KTaCl6 (space group C2/c); r2SCAN+rVV10; incompressibility: 17 GPa
Li₂ZrWO₆ (space group R3); DFT-r2SCAN; incompressibility: 120 GPa
CoNiPt2 (space group P4/mmm); DFT-r2SCAN; incompressibility: 228 GPa
Ba₃Al₂Ge₃ (space group Cmcm); DFT-r2SCAN; incompressibility: 33 GPa
BaBS₃ (space group P2₁/c); DFT-r2SCAN; incompressibility: 23 GPa
KScMo₂O₈ (space group P3̄m1); r2SCAN+rVV10; incompressibility: 42 GPa
HfCuGa (space group P63/mmc); r2SCAN+rVV10; incompressibility: 145 GPa
LiBeSb (space group P6₃mc); DFT-r2SCAN; incompressibility: 58 GPa
RaCa₂Y₆O₁₂ (space group P6̄); DFT-r2SCAN; incompressibility: 128 GPa
Hf₂Ta₂Rh (space group I4/mmm); DFT-r2SCAN; incompressibility: 172 GPa
VMnCoGa (space group F4̄3m), NSP calculation; DFT-r2SCAN; incompressibility: 236 GPa
Sr₆Nb₂O₁₁ (space group P1); DFT-r2SCAN; incompressibility: 99 GPa
Y₂TeO₆ (space group P2₁2₁2₁); DFT-r2SCAN; incompressibility: 142 GPa
La5AuTe4 (space group I4/m); r2SCAN+rVV10; incompressibility: 60 GPa
Sc₅Sb₃Te₂ (space group Immm); r2SCAN+rVV10; incompressibility: 70 GPa
CuGaTeS (space group I2₁2₁2₁); r2SCAN+rVV10; incompressibility: 70 GPa
TaVC (space group P2/m); r2SCAN+rVV10; incompressibility: 254 GPa
Ga₂SiTe (space group I4̄2d); r2SCAN+rVV10; incompressibility: 59 GPa
Sm₃CuSi₂ (space group Pnma); DFT-r2SCAN; incompressibility: 75 GPa
NaGd₂Se₃ (space group C2/m); DFT-r2SCAN; incompressibility: 56 GPa
Sc7In3 (space group Immm); r2SCAN+rVV10; incompressibility: 71 GPa
Y4Se3S (space group I4/mmm); DFT-r2SCAN; incompressibility: 87 GPa
AlMoO₃ (space group P2₁/m); DFT-r2SCAN; incompressibility: 145 GPa
ZnInAsTe (space group Pmn21); r2SCAN+rVV10; incompressibility: 55 GPa